DFT results

With r2SCAN+rVV10, we obtain for orthorhombic tin monosulfide in Pmn21 a net magnetization of 0.00 μB/atom.
Calculations on orthorhombic IrMg2H3 in Fmm2 with DFT (r2SCAN) yield a computed electronic band gap of 0.00 eV.